With r2SCAN+SOC, we obtain for the Cd(Al) defect in Cu2ZnAlSe4 in I-42m, no. 121 (site fraction 1/4) a density of states within about 0.4 eV of the Fermi energy of 0.521 states/eV per atom.
With LDA (VWN), we obtain for the Hg(Au) defect in blue gold (AuIn2) (site fraction 1/8) a density of states within about 0.4 eV of the Fermi energy of 0.328 states/eV per atom.
Calculations on the Ir(Ni) defect in Ni3Si in Pm-3m, no. 221 (site fraction 1/24) with hybrid DFT (HSE06) yield a density of states within about 0.4 eV of the Fermi energy of 0.435 states/eV per atom.
With DFT-PBEsol, we obtain for Ni substituting for Co in ZrCo2Zn in Fm-3m (1 in 16) a density of states within about 0.4 eV of the Fermi energy of 0.571 states/eV per atom.
Calculations on Ti3TaNb3C7 in R3m with TM yield a density of states within about 0.4 eV of the Fermi energy of 0.303 states/eV per atom.
With hybrid DFT (HSE06), we obtain for YSi2 in P6/mmm a density of states within about 0.4 eV of the Fermi energy of 0.465 states/eV per atom.
With DFT (r2SCAN), we obtain for RuB2 in Pmmn, no. 59 a density of states within about 0.4 eV of the Fermi energy of 0.231 states/eV per atom.
Calculations on the neutral Si(i) defect in PdSi2P3 in Imm2, no. 44 (supercell size: 30 atoms) with DFT (r2SCAN) (remark: doubtful: the average over energy may be far from the value at the Fermi level itself, and can even change the other way) yield a density of states within about 0.4 eV of the Fermi energy of 0.154 states/eV per atom.
Calculations on Bi substituting for Zr in ZrWMo2S8 in P3m1 (1 in 4) with mBEEF yield a density of states within about 0.4 eV of the Fermi energy of 0.120 states/eV per atom.
Calculations on CrMnFeGa in F-43m, no. 216 with DFT (r2SCAN) yield a density of states within about 0.4 eV of the Fermi energy of 0.686 states/eV per atom.
Calculations on the neutral Pt(Co) defect (site 2 of 2) in Co2PtNi2Al5 in P4mm, no. 99 (supercell size: 40 atoms) with r2SCAN+rVV10 yield a density of states within about 0.4 eV of the Fermi energy of 0.375 states/eV per atom, a spin polarization near the Fermi level of 13.54 % and a highest spin moment of any atom of 0.903 μB.
With r2SCAN+D3(BJ), we obtain for the neutral Va(Zn) defect (site 3 of 3) in Y2AgZn4Al3 in P-4m2, no. 115 (supercell size: 30 atoms) a density of states within about 0.4 eV of the Fermi energy of 0.424 states/eV per atom.
With DFT-PBEsol, we obtain for Fe6GaGe in Fm-3m, no. 225 a density of states within about 0.4 eV of the Fermi energy of 0.682 states/eV per atom, a spin polarization near the Fermi level of -41.45 %, a polycrystalline shear modulus in the Voigt-Reuss-Hill approximation of 83.78 GPa, a Hill-averaged Young's modulus of 221.4 GPa, a max. Γ phonon freq. (computed cell) of 320.6 1/cm and a highest spin moment of any atom of 2.233 μB.
With DFT-PBEsol, we obtain for the neutral Ti(Cu) defect (next to 4 Co, 4 Cu and 6 Ti) in Ti4CoCu3 in I4mm, no. 107 (supercell size: 32 atoms) a density of states within about 0.4 eV of the Fermi energy of 0.963 states/eV per atom.
Calculations on the C(N) defect in SrLaRh2N2 in P-4m2, no. 115 (site fraction 1/8) with DFT-PBEsol yield a density of states within about 0.4 eV of the Fermi energy of 0.361 states/eV per atom.
With rev-vdW-DF2, we obtain for the Zn(Sn) defect in Pd6AlSn2 in P-62m, no. 189 (x_Zn = 25%) a density of states within about 0.4 eV of the Fermi energy of 0.396 states/eV per atom.
With hybrid DFT (HSE06), we obtain for the neutral Ti(i) defect in HfTiN in P3m1, no. 156 (supercell size: 27 atoms) a density of states within about 0.4 eV of the Fermi energy of 0.318 states/eV per atom.
Calculations on Au3Cu2In in Cmmm, no. 65 with DFT (r2SCAN) yield a density of states within about 0.4 eV of the Fermi energy of 0.279 states/eV per atom.
With DFT (r2SCAN), we obtain for the Al(Ge) defect in orthorhombic Cu2GeSe3 (site fraction 1/5) a density of states within about 0.4 eV of the Fermi energy of 0.244 states/eV per atom.
With hybrid DFT (HSE06), we obtain for Nb4ZnSi in P4/mcc, no. 124 a density of states within about 0.4 eV of the Fermi energy of 0.538 states/eV per atom.
With hybrid DFT (HSE06), we obtain for the Pb(Mg) defect in MgCu5 in F-43m, no. 216 (site fraction 1/4) a density of states within about 0.4 eV of the Fermi energy of 0.257 states/eV per atom.
Calculations on the neutral Va(Nb) defect (14-fold site) in Ta4Nb3V in P4/mmm, no. 123 (supercell size: 32 atoms) with DFT-PBEsol yield a density of states within about 0.4 eV of the Fermi energy of 1.359 states/eV per atom.
With r2SCAN+SOC, we obtain for the Pd(Ag) defect in Y4AgIn in P4/mmm, no. 123 (site fraction 1/4) a density of states within about 0.4 eV of the Fermi energy of 1.119 states/eV per atom.
Calculations on Sr4Ir2NiPtGa8 in Cm, no. 8 with DFT-PBEsol yield a density of states within about 0.4 eV of the Fermi energy of 0.488 states/eV per atom and an E_mix (ref. Sr2IrPtGa4 and Sr2IrNiGa4, both Amm2) of 0.792 meV per atom.
With DFT-PBEsol, we obtain for the neutral Va(Ta) defect (next to 1 C and 2 N) in Ta4CN in C2/m, no. 12 (supercell size: 36 atoms) a density of states within about 0.4 eV of the Fermi energy of 0.340 states/eV per atom.
Calculations on the neutral Va(Hf) defect in HfTiMnRh in P4mm, no. 99 (supercell size: 32 atoms) with DFT-PBEsol yield a density of states within about 0.4 eV of the Fermi energy of 0.712 states/eV per atom, a spin polarization near the Fermi level of -13.11 %, a total magnetic moment per cell of 1.223 μB and a highest spin moment of any atom of 0.235 μB.
Calculations on a neutral Fe-on-Ni antisite (14-fold site) in YFe4Ni8 in C2/m (26-atom cell) with hybrid DFT (HSE06) yield a density of states within about 0.4 eV of the Fermi energy of 0.236 states/eV per atom, a spin polarization near the Fermi level of 1.37 %, a total magnetic moment per cell of 40.03 μB and a highest spin moment of any atom of 3.363 μB.
Calculations on the neutral Ru(W) defect in Ta3NbW2Ru2 in Pmm2, no. 25 (supercell size: 32 atoms) with DFT-PBEsol (remark: doubtful: the average over energy may be far from the value at the Fermi level itself, and can even change the other way) yield a density of states within about 0.4 eV of the Fermi energy of 0.584 states/eV per atom.
Calculations on the Ag(W) defect in monoclinic WP2 (x_Ag = 6.25%) with r2SCAN+SOC yield a density of states within about 0.4 eV of the Fermi energy of 0.326 states/eV per atom.
With vdW-DF, we obtain for InBi4Se7 in P-3m1, no. 164 (remark: doubtful: the average over energy may be far from the value at the Fermi level itself, and can even change the other way) a density of states within about 0.4 eV of the Fermi energy of 0.235 states/eV per atom.
Calculations on the O(N) defect in Hf3ZrN in Pm-3m, no. 221 (site fraction 1/8) with DFT (r2SCAN) yield a density of states within about 0.4 eV of the Fermi energy of 0.794 states/eV per atom.
With vdW-DF-cx, we obtain for Sr2ScTiO6 in Fm-3m, no. 225 a density of states within about 0.4 eV of the Fermi energy of 0.533 states/eV per atom.